1. BBaS3 [P1], neutral vacancy on the S sublattice (site 1 of 6), 30-atom cell, μ_i = μ_i(pure element): r²SCAN formation energy 2.31 eV
2. Ti2Au3 [I4/mmm]: r²SCAN mean atomic volume 17.1 Å3/atom
3. GeSi5Sn6 [Pm], Al substitutional on Si (site 3 of 5), 1/10 substitution: SG4 density of states N(E) averaged over approximately E_F ± 0.4 eV 0.169 states/eV per atom
4. ordered YTe0.5Se0.5 [P4mm]: HSE theoretical band-gap energy 0.00 eV
5. SbSe2Tl [P1], S substitutional on Se (site 2 of 4), 1/24 substitution: DFT-LDA theoretical maximum gap around the Fermi energy 0.568 eV, theoretical HOMO-LUMO energy gap ΔE_HL 0.568 eV; vs lab value: undoped SbSe2Tl (monoclinic, P21): band gap = 0.82 eV (single crystal)
6. ordered MgAs0.75P1.25 [P1]: TASK theoretical band-gap energy 1.96 eV
7. ordered GaP0.4As0.4Sb0.2 [C2], In substitutional on Ga (next to 2 As and 2 P), 1/15 substitution: N12-SX theoretical maximum gap around the Fermi energy 1.690 eV, theoretical HOMO-LUMO energy gap ΔE_HL 1.690 eV
8. magnesium aluminum sulfide (Mg2Al2S5) [C2/m]: rev-vdW-DF2 (remark: doubtful) electron band mass 0.44 m0
9. sodium gold sulfide (NaAuS) [P63/mmc], neutral vacancy on the S sublattice, 24-atom cell, μ_i = μ_i(pure element): PET-OMat-S (machine-learned potential) (remark: doubtful: the cell's symmetry or starting geometry may have kept it from a lower structure) formation energy 1.69 eV
10. intermetallic FePt2 [I41/amd]: HISS density of states N(E) averaged over approximately E_F ± 0.4 eV 0.331 states/eV per atom, spin polarization around the Fermi energy -2.48 %, largest on-site spin moment 3.513 Bohr magnetons
11. MgRhNiIn [F-43m]: GGA-PBEsol frequency of the lowest Γ-point optical mode (negative values denote imaginary frequencies) 146.8 1/cm
12. scandium titanium boride (Sc2TiB6) [P6/mmm], (10-10) surface plane, film thickness 13.9 Å: GGA-PBEsol density of states N(E) averaged over approximately E_F ± 0.2 eV 0.320 states/eV per atom
13. L12 Co3Ti, Re substitutional on Co, dopant: Re, 16.7%: N12 density of states N(E) averaged over approximately E_F ± 0.4 eV 1.266 states/eV per atom, net spin magnetic moment per cell 0.000 Bohr magnetons, largest on-site spin moment 0.000 Bohr magnetons
14. Ni2GeO4 [Fd-3m], Fe substituting for Ge, 1 in 4: BEEF-vdW (remark: doubtful: the moment doesn't fit the electron count, so bands are partly filled on this k-mesh) theoretical HOMO-LUMO energy gap ΔE_HL 0.000 eV
15. Pt5PdZn4 [P4/mmm]: GGA-PBEsol frequency of the lowest Γ-point optical mode (negative values denote imaginary frequencies) 42.31 1/cm
16. ordered chalcopyrite P2SnZn, Au substitutional on Sn, 1/8 substitution: r²SCAN lattice constant a 5.646 Å, c-axis lattice parameter 11.17 Å, average of the 4 shortest interatomic distances from the doping site 2.413 Å, relative variation of the volume per atom -1.416 %
17. francium potassium chloride (FrKCl2) [R-3m], (11-20) surface plane, film thickness 11.7 Å: r2SCAN+D3(BJ) theoretical band-gap energy 4.71 eV
18. cesium scandium mercury fluoride (CsScHgF6) [P312]: SevenNet-0+D3(BJ) (machine-learned potential) elastic stiffness constant C44 10.38 GPa, ν_VRH 0.344
19. intermetallic CuIn5(100) slab [I4/mcm], film thickness 3.5 Å: r²SCAN workfunction 4.06 eV
20. KInP [C2/m], neutral Li interstitial, 36-atom cell: r²SCAN maximum host-atom displacement Δr_max 0.274 Å
21. intermetallic YScCu2(110) slab [P4/mmm], film thickness 7.0 Å: r²SCAN workfunction 3.30 eV
22. YScAsTe [R3m], (11-20) surface, 10.0 Å film: GGA-PBEsol density of states N(E) averaged over approximately E_F ± 0.2 eV 0.407 states/eV per atom
23. Br6GeSbTl(11-20) slab [P312], film thickness 7.1 Å: HSE average distance from each atom to its closest neighbor 2.641 Å, distance between the top and bottom atomic planes of the slab 6.234 Å, minimum atomic pair distance r_min 2.467 Å
24. CoNiCuAl [F-43m]: MACE-MPA-0 (machine-learned potential) bulk modulus 168 GPa
25. titanium tantalum germanide (Ti2TaGe) [P4/mmm], (110) surface plane, film thickness 7.0 Å: r²SCAN average distance from each atom to its closest neighbor 2.716 Å, distance between the top and bottom atomic planes of the slab 5.247 Å, minimum atomic pair distance r_min 2.680 Å
26. ordered AgCd0.5Hg1.5AlS4 [C2]: GGA-PBEsol mean atomic volume 23.1 Å3/atom
27. SnGeSe4 [C2/c], sheet, 2 layers: HSE06+D3 IP 6.33 eV
28. MoPt2S5Te [Cm]: r2SCAN+rVV10 hole eff. mass (directional harmonic avg.) 0.817 m0
29. intermetallic Ba6RhPd2Au [R3]: v2-sregTM density of states N(E) averaged over approximately E_F ± 0.4 eV 0.633 states/eV per atom
30. potassium thallium sulfide (KTlS) [P21/m], (100) surface plane, film thickness 22.2 Å: r2SCAN+SOC surface energy 0.20 J/m2
31. intermetallic Pt3Cu2Al10 [C2/m], neutral vacancy on the Al sublattice (site 2 of 5), 45-atom supercell: GGA-PBEsol (remark: doubtful: the k-mesh, or the interpolation on it, may be too coarse) density of states N(E) averaged over approximately E_F ± 0.4 eV 0.370 states/eV per atom
32. FSSm(100) slab [P4/nmm], film thickness 3.9 Å: GGA-PBEsol net spin moment 1.67 μ_B/atom